DFT results

compound; system; functional; remark; ΔE (P_up state minus P_down state) [J/m²]
(001)-oriented polar orthorhombic Hf₀.₅Zr₀.₅O₂ (space group Pca2_1) between short-circuited titanium-terminated TiN(111) electrodes; 8 cation planes thick, ordered alloy, rock-salt TiN strained to fit the film, abrupt single-domain model, polarization counted from cubic fluorite, with 1/2 O removed and 1/2 N added for each outermost cation at its top interface; PBEsol with a finer k-mesh on r2SCAN+rVV10 geometries; not checked against measurements; -0.09